Calculated properties

| Compound | Case | Theory | Remark | Result |
|---|---|---|---|---|
| AlMe2Cl adsorbed on bare Au(111) | coverage 0.86 per nm², intact | r2SCAN+rVV10 | the real surface's reconstruction is left out | surface deformation energy 0.02 eV; adsorbate contribution to the deformation energy 0.52 eV; adsorbate-slab interaction energy, excluding deformation energies -1.63 eV; adsorption energy contribution from nonlocal vdW correlation -0.52 eV |
| Ta-site Li in amorphous Ru50Ta50 | mean over sites | RPBE on r2SCAN geometries | not checked against measurements; a learned potential made the glass; only 2 sites gave a value | energy of substitution with Li and Ta chemical potentials taken from the bulk elements 1.02 eV |